| crystal | symmetry | functional | result |
|---|---|---|---|
| BiSbTe$_3$ | P2/m | HSE | calculated band gap E$_g$ 0.6 eV |
| HfVCo | Imma | r²SCAN | imaginary dielectric function ε$_2$ (interband only) at 0.5 eV 62; imaginary dielectric function ε$_2$ (interband only) at 0.75 eV 46; imaginary dielectric function ε$_2$ (interband only) at 1 eV 45; imaginary dielectric function ε$_2$ (interband only) at 1.25 eV 45; imaginary dielectric function ε$_2$ (interband only) at 1.5 eV 38; imaginary dielectric function ε$_2$ (interband only) at 2 eV 29 |